Simulation summary

Formula & Space group & Theory & Remark & Mixing energy relative to Ba$_2$TiSnO$_6$ and Sr$_2$TiSnO$_6$ in the P4/mmm structure [meV/atom] \\
\hline
BaO$_6$SnSrTi & Pmmm, #47 & SevenNet-0+D3(BJ) (machine-learned potential) & doubtful: the cell and its end members may not have kept one structure & 2.739 \\